Calculated properties

r²SCAN gives tetragonal Mg2HfIn (P4/mmm) a reflectance (450 nm) of 52 %, a reflectance (550 nm) of 57 %, a reflectance (633 nm) of 53 % and a reflectance (650 nm) of 54 %. r²SCAN predicts that VFe4Rh (Cmmm) has a reflectance (450 nm) of 60 %, a reflectance (550 nm) of 54 %, a reflectance (633 nm) of 54 % and a reflectance (650 nm) of 54 %. r²SCAN predicts that PdPtCuIn (I-4m2) has a reflectance (450 nm) of 54 %, a reflectance (550 nm) of 57 %, a reflectance (633 nm) of 59 % and a reflectance (650 nm) of 60 %. r²SCAN gives hexagonal YPt2Sn (P63/mmc) a reflectance (450 nm) of 34 %, a reflectance (550 nm) of 40 %, a reflectance (633 nm) of 53 % and a reflectance (650 nm) of 54 %.